In3Te (Pnma) was studied in PET-OMAD-S (machine-learned potential), where its ΔE_f equals -0.1 eV/atom. Al2GeTe (I-42d) was studied in PET-OMat-S (machine-learned potential), where its ΔE_f equals -0.2 eV/atom. Within DFT-HSE06, Ti4Rh4AsP3 (P-43m) is found to have a ΔE_f of -1.2 eV/atom. Within DFT-PBEsol, ZrNiGe (Pnma) is found to have a ΔE_f of -0.9 eV/atom.